Calculated properties

With r2SCAN with spin–orbit coupling, we obtain for La(OH)2I (P21/m) a VB spin splitting of 0.00 meV, a coefficient α of the SOC-induced valence-band spin splitting of 0.00 eV Å, a spin-splitting energy ΔE (CB) of 0.00 meV and a CB spin-splitting coefficient α of 0.00 eV Å.

Calculations on Rh6Hf2B (#225) with r2SCAN meta-GGA yield a shear modulus of elasticity of 117 GPa, a Young's modulus of 303 GPa, a Poisson's ratio of 0.29, a ρ_calc of 12.8 g cm⁻³, a bulk modulus B of 246 GPa and an elastic anisotropy index Aᵁ of 0.08.

Calculations on double perovskite TaFeCa2O6 with HSE06 hybrid DFT yield a calculated minimum direct energy gap of 3.73 eV and a calculated SOC-corrected band gap of 3.68 eV.

Calculations on Zn7Cu4Sr3 (#12) with r2SCAN meta-GGA yield an ε″ (interband, 3 eV) of 5.4 and an ε″ (interband, 5 eV) of 3.9.